At the HSE06 on r2SCAN geometries level, an O atom (bonded to 1 In, 1 Ga and 1 Zn; 3.97 Å from the defect) at interstitial H (charge -1; as a hydroxyl; nearest metals Zn at 2.6 Å, In at 2.7 Å, In at 2.7 Å, In at 2.7 Å and In at 2.9 Å) in amorphous InGaZnO4 (cooled at 270 K/ps) (remark: such values missed their lab check; a learned potential made the glass; it may ionize in a larger cell; metals trap two of the electrons, and in HSE06 such forms are almost never as stable as charge +1) shows a C_Q(¹⁷O) of -5.23 MHz.
According to LAK on r2SCAN geometries, an O atom (bonded to 1 In, 1 Ga and 1 Zn; 3.52 Å from the defect) at an O vacancy (charge +2; the missing O was bonded to 3 In; nearest metals In at 2.2 Å, In at 2.9 Å, In at 3.0 Å, Zn at 3.1 Å and Ga at 3.6 Å) in amorphous InGaZnO_x (In/Ga/Zn molar ratio 2/1/2) (remark: such values missed their lab check; a learned potential made the glass) has a C_Q(¹⁷O) of 3.68 MHz.